DFT results

Crystal; System; Method; Remark; Result
the (21-32) twin boundary in hcp Hf; -; r2SCAN + Landauer transport; "this method missed its lab check; the boundary changed form in its last relaxation"; "specific resistance 2.51 fΩ m²; average electron reflection coefficient 56.6 %; ballistic Landauer conductance per unit area 0.2250 ×10¹⁵ S/m²"
the Σ3 (552)/(112)[1-10] asymmetric tilt grain boundary in CsCl-type RuAl; -; PBEsol + Landauer transport; "the same calculation in r2SCAN missed its lab check on pure metals' clean boundaries; its magnetic state is unsure"; "specific resistance 1.52 fΩ m²; electron reflection coefficient R (mean), (552) side incidence 67.7 %; electron reflection coefficient R (mean), (112) side incidence 67.4 %; ballistic Landauer conductance per unit area 0.4455 ×10¹⁵ S/m²"
Ir-Ir contact between fcc (111) faces with interfacial B at 3.5 at/nm²; bottom layer named first, in-plane close-packed rows parallel, upper lead aligned with lower lead; LAK + Landauer transport; "the same calculation in r2SCAN missed its lab check on sharp joins of pure metals; an idealized interface"; "specific resistance 0.148 fΩ m²; average electron reflection coefficient 21.6 %; ballistic Landauer conductance per unit area 1.458 ×10¹⁵ S/m²"
fcc-Cu(111)/rs-TaN(111)/fcc-Cu(111) with an N-terminated, 7-atomic-layer TaN film; written from the bottom layer up, lattice-matched with 13:9:13 surface cells, strains up to 1.5%, close-packed rows misoriented by 14° at the lower interface and 14° at the upper, upper lead in the same crystal orientation as the lower; PBEsol + Landauer transport; "the same calculation in r2SCAN missed its lab check on sharp joins of pure metals; an idealized interface; a layer is distorted or partly rebuilt"; "specific resistance 4.08 fΩ m²; average electron reflection coefficient 81.9 %; ballistic Landauer conductance per unit area 0.2008 ×10¹⁵ S/m²"
bcc Mo(110) / 7.5 C atoms per nm² / CsCl-type NiAl(110) junction; bottom-up sequence, lattice matching 9:6 (surface cells), largest strain 2.5%, in-plane rotation of close-packed rows 16° per successive crystal; r2SCAN + Landauer transport; "this method missed its lab check on sharp joins of pure metals; an idealized interface"; "specific resistance 1.40 fΩ m²; mean electron reflection probability for incidence from the lower Mo 61.4 %; ⟨R⟩ from the top NiAl side 59.3 %; ballistic Landauer conductance per unit area 0.4297 ×10¹⁵ S/m²"
the fcc Cu(111) / 4 atomic planes of hcp Ti(0001) / fcc Cu(111) junction; listed from the bottom up, matched at 4:3:4 surface cells, strained by up to 0.4%, each crystal's close-packed rows turned from the last one's by 30° then 30°, the two leads twinned; r2SCAN + Landauer transport; "this method missed its lab check on sharp joins of pure metals; an idealized interface"; "specific resistance 4.98 fΩ m²; average electron reflection coefficient 84.8 %; ballistic Landauer conductance per unit area 0.1703 ×10¹⁵ S/m²"
Σ67 (972)[-111] symmetric tilt grain boundary in fcc Cu; -; LAK + Landauer transport; the same calculation in r2SCAN missed its lab check; "specific resistance 0.134 fΩ m²; average electron reflection coefficient 13.4 %; ballistic Landauer conductance per unit area 1.003 ×10¹⁵ S/m²"
the CsCl-type RhAl(110) / 7 atomic planes of Ti-terminated rock-salt TiN(111) / CsCl-type RhAl(110) junction; listed from the bottom up, matched at 6:10:6 surface cells, strained by up to 1.7%, each crystal's close-packed rows turned from the last one's by 19° then 19°; LAK + Landauer transport; "the same calculation in r2SCAN missed its lab check on sharp joins of pure metals; an idealized interface"; "specific resistance 8.30 fΩ m²; average electron reflection coefficient 76.4 %; ballistic Landauer conductance per unit area 0.09216 ×10¹⁵ S/m²"
(11-24) twin boundary in WC-type WC; -; r2SCAN + Landauer transport; "this method missed its lab check on pure metals' clean boundaries; a lower structure may exist"; "specific resistance 8.25 fΩ m²; average electron reflection coefficient 67.6 %; ballistic Landauer conductance per unit area 0.08195 ×10¹⁵ S/m²"
bcc Mo(110) / one sheet of h-BN / bcc Mo(110) junction; bottom first, surface-cell ratio 7:9:7, strained no more than 1.3%, each crystal rotated 6° then 6° from the previous one measured between close-packed rows, zigzag rows of the sheet; PBEsol + Landauer transport; "the same calculation in r2SCAN missed its lab check on sharp joins of pure metals; an idealized interface; a layer is distorted or partly rebuilt"; "specific resistance 4.31 fΩ m²; average electron reflection coefficient 83.9 %; ballistic Landauer conductance per unit area 0.1948 ×10¹⁵ S/m²"
bcc W(110) / 4 atomic planes of bcc Ta(110) / hcp Ru(0001) junction; stacking sequence from the bottom, 5:5:6 surface-cell match, coherency strain at most 2.7%, relative azimuthal rotation of close-packed rows between neighbours 0° then 19°; LAK + Landauer transport; "the same calculation in r2SCAN missed its lab check on sharp joins of pure metals; an idealized interface"; "specific resistance 2.41 fΩ m²; mean electron reflection probability for incidence from the lower W 56.9 %; R̄ (incident from top Ru) 83.0 %; ballistic Landauer conductance per unit area 0.2908 ×10¹⁵ S/m²"
bcc Mo(110) / fluorite PtAl2(110) junction; bottom-up sequence, lattice matching 14:4 (surface cells), largest strain 2.5%, in-plane rotation of close-packed rows 14° per successive crystal; PBEsol + spin-orbit coupling + Landauer transport; "the same calculation in r2SCAN missed its lab check on sharp joins of pure metals; an idealized interface"; "specific resistance 1.61 fΩ m²; mean electron reflection probability for incidence from the lower Mo 68.1 %; ⟨R⟩ from the top PtAl2 side 55.5 %; ballistic Landauer conductance per unit area 0.3827 ×10¹⁵ S/m²"
the Σ17 (223)[1-10] symmetric tilt grain boundary in CsCl-type NiAl; -; LAK + Landauer transport; the same calculation in r2SCAN missed its lab check on pure metals' clean boundaries; "specific resistance 0.667 fΩ m²; average electron reflection coefficient 41.5 %; ballistic Landauer conductance per unit area 0.6230 ×10¹⁵ S/m²"
the Σ33 (554)[1-10] symmetric tilt grain boundary in bcc Ta; -; PBEsol + spin-orbit coupling + Landauer transport; the same calculation in r2SCAN missed its lab check; "specific resistance 0.624 fΩ m²; average electron reflection coefficient 52.3 %; ballistic Landauer conductance per unit area 0.8389 ×10¹⁵ S/m²"
the B20 CoSi(001) / 4 atomic planes of bcc Ta(110) / B20 CoSi(001) junction; listed from the bottom up, matched at 5:12:5 surface cells, strained by up to 3.2%, each crystal's close-packed rows turned from the last one's by 8° then 8°; LDA + Landauer transport; "the same calculation in r2SCAN missed its lab check on sharp joins of pure metals; an idealized interface; sensitive to the cell, as the crystal has few channels; its magnetic state is unsure"; "specific resistance 38.6 fΩ m²; average electron reflection coefficient 74.5 %; ballistic Landauer conductance per unit area 0.01927 ×10¹⁵ S/m²"
N-terminated rock-salt TiN(111) / bcc W(110) junction; listed bottom to top, 9:10 surface-cell match, strain ≤ 0.9%, close-packed rows parallel; r2SCAN + Landauer transport; "this method missed its lab check on sharp joins of pure metals; an idealized interface"; "specific resistance 1.49 fΩ m²; mean electron reflection probability 1 − ⟨T⟩, incident from the bottom TiN lead 69.5 %; R̄ (incident from top W) 50.6 %; ballistic Landauer conductance per unit area 0.4032 ×10¹⁵ S/m²"
asymmetric 43.2° grain boundary (5 -8 4)/(-10 -2 1) (Σ35) in bcc Mo; -; r2SCAN + Landauer transport; this method missed its lab check; "specific resistance 0.947 fΩ m²; electron reflection coefficient R (mean), (5 -8 4) side incidence 52.9 %; electron reflection coefficient R (mean), (-10 -2 1) side incidence 54.2 %; ballistic Landauer conductance per unit area 0.5656 ×10¹⁵ S/m²"
contact between two (001) faces of CoSi in the B20 structure with 7.8 fluorine atoms per square nanometer in between; sequence from the lowest layer up, close-packed atomic rows parallel to each other; r2SCAN + Landauer transport; "this method missed its lab check on sharp joins of pure metals; an idealized interface; sensitive to the cell, as the crystal has few channels"; "specific resistance 116 fΩ m²; average electron reflection coefficient 88.4 %; ballistic Landauer conductance per unit area 0.007617 ×10¹⁵ S/m²"
Σ43 (335)[1-10] symmetric tilt grain boundary in CsCl-type RhAl; -; PBEsol + Landauer transport; the same calculation in r2SCAN missed its lab check on pure metals' clean boundaries; "specific resistance 2.60 fΩ m²; average electron reflection coefficient 52.9 %; ballistic Landauer conductance per unit area 0.2035 ×10¹⁵ S/m²"
Ru(0001)/B/Ru(0001) sandwich (hcp Ru, 3.5 B atoms per nm²); sequence from the lowest layer up, close-packed atomic rows parallel to each other; r2SCAN + Landauer transport; "this method missed its lab check on sharp joins of pure metals; an idealized interface"; "specific resistance 0.395 fΩ m²; average electron reflection coefficient 40.1 %; ballistic Landauer conductance per unit area 1.016 ×10¹⁵ S/m²"
fcc-Al(111)/rs-TaN(111)/fcc-Al(111) with an N-terminated, 7-atomic-layer TaN film; written from the bottom layer up, lattice-matched with 16:13:16 surface cells, strains up to 0.5%, close-packed rows misoriented by 14° at the lower interface and 14° at the upper, upper lead in the same crystal orientation as the lower; r2SCAN + Landauer transport; "this method missed its lab check on sharp joins of pure metals; an idealized interface"; "specific resistance 9.05 fΩ m²; average electron reflection coefficient 92.7 %; ballistic Landauer conductance per unit area 0.1025 ×10¹⁵ S/m²"
bcc W(110) / C11b MoSi2(110) junction; bottom-up sequence, lattice matching 10:4 (surface cells), largest strain 0.6%, in-plane rotation of close-packed rows 4° per successive crystal; PBEsol + Landauer transport; "the same calculation in r2SCAN missed its lab check on sharp joins of pure metals; an idealized interface; sensitive to the cell, as the crystal has few channels"; "specific resistance 10.8 fΩ m²; mean electron reflection probability for incidence from the lower W 92.7 %; ⟨R⟩ from the top MoSi2 side 46.5 %; ballistic Landauer conductance per unit area 0.06437 ×10¹⁵ S/m²"
hcp Ru(0001) / about 10 Å of melt-quenched W2B / hcp Ru(0001) junction; best of 3 small samples by total energy, bottom/middle/top order, close-packed rows ∥ close-packed rows; PBEsol + Landauer transport; "the same calculation in r2SCAN missed its lab check on sharp joins of pure metals; a learned potential made the glass; the film has reacted with the leads"; "specific resistance 2.24 fΩ m²; average electron reflection coefficient 79.0 %; ballistic Landauer conductance per unit area 0.3530 ×10¹⁵ S/m²"
Σ35 (513)[11-2] symmetric tilt grain boundary in fcc Au; -; PBEsol + spin-orbit coupling + Landauer transport; the same calculation in r2SCAN missed its lab check; "specific resistance 0.218 fΩ m²; average electron reflection coefficient 16.2 %; ballistic Landauer conductance per unit area 0.7432 ×10¹⁵ S/m²"
asymmetric (1 0 0)/(3 -2 6) GB (θ = 77°) in NiSi with the MnP structure; -; LAK + Landauer transport; "the same calculation in r2SCAN missed its lab check on pure metals' clean boundaries; a form of nearly equal energy has another resistance; may not be converged"; "specific resistance 2.41 fΩ m²; electron reflection coefficient R (mean), (1 0 0) side incidence 61.0 %; electron reflection coefficient R (mean), (3 -2 6) side incidence 57.0 %; ballistic Landauer conductance per unit area 0.2452 ×10¹⁵ S/m²"
(212) twin boundary in MoSi2 with the C11b structure; -; LAK + Landauer transport; "the same calculation in r2SCAN missed its lab check on pure metals' clean boundaries; sensitive to the cell, as the crystal has few channels"; "specific resistance 13.9 fΩ m²; average electron reflection coefficient 60.9 %; ballistic Landauer conductance per unit area 0.04386 ×10¹⁵ S/m²"
(33-62) twinning boundary in the WC-type phase of MoP; -; LAK + Landauer transport; the same calculation in r2SCAN missed its lab check on pure metals' clean boundaries; "specific resistance 3.47 fΩ m²; average electron reflection coefficient 67.8 %; ballistic Landauer conductance per unit area 0.1956 ×10¹⁵ S/m²"
CsCl-type RuAl(110) / Si-terminated fluorite NiSi2(111) junction; listed from the bottom up, strained by up to 1.4%, each crystal's close-packed rows turned from the last one's by 9°; r2SCAN + Landauer transport; "this method missed its lab check on sharp joins of pure metals; an idealized interface; it has moments that may be an artifact"; "specific resistance 3.35 fΩ m²; mean electron reflection probability 1 − ⟨T⟩, incident from the bottom RuAl lead 84.1 %; ⟨R⟩ from the top NiSi2 side 61.6 %; ballistic Landauer conductance per unit area 0.2177 ×10¹⁵ S/m²"
FCC Cu (111) / C11b Re2Al (103) heterostructure; bottom-up sequence, lattice matching 18:5 (surface cells), largest strain 1.5%, in-plane rotation of close-packed rows 3° per successive crystal; LAK + Landauer transport; "the same calculation in r2SCAN missed its lab check on sharp joins of pure metals; an idealized interface"; "specific resistance 1.50 fΩ m²; mean electron reflection probability for incidence from the lower Cu 67.9 %; ⟨R⟩ from the top Re2Al side 39.5 %; ballistic Landauer conductance per unit area 0.3570 ×10¹⁵ S/m²"
CoSi2/N/CoSi2 stack (fluorite (111) leads, both Si-terminated, 3.3 N atoms/nm²); bottom layer named first, in-plane close-packed rows parallel, upper lead aligned with lower lead; PBEsol + Landauer transport; "the same calculation in r2SCAN missed its lab check on sharp joins of pure metals; an idealized interface; may not be converged; a lower structure may exist"; "specific resistance 1.36 fΩ m²; average electron reflection coefficient 53.2 %; ballistic Landauer conductance per unit area 0.3917 ×10¹⁵ S/m²"
contact between two (001) faces of ZrSi2 in the C49 structure with 2.4 oxygen atoms per square nanometer in between; sequence from the lowest layer up, close-packed atomic rows parallel to each other; r2SCAN + Landauer transport; "this method missed its lab check on sharp joins of pure metals; an idealized interface; may not be converged"; "specific resistance 1.05 fΩ m²; average electron reflection coefficient 28.0 %; ballistic Landauer conductance per unit area 0.2675 ×10¹⁵ S/m²"
Mo(110)/Ta2N/Mo(110) heterostructure with bcc Mo and a melt-and-quench Ta2N layer of about 10 Å; best of 3 small samples by total energy, bottom/middle/top order, close-packed rows ∥ close-packed rows; LAK + Landauer transport; "the same calculation in r2SCAN missed its lab check on sharp joins of pure metals; a learned potential made the glass; the film has reacted with the leads"; "specific resistance 3.51 fΩ m²; average electron reflection coefficient 79.7 %; ballistic Landauer conductance per unit area 0.2268 ×10¹⁵ S/m²"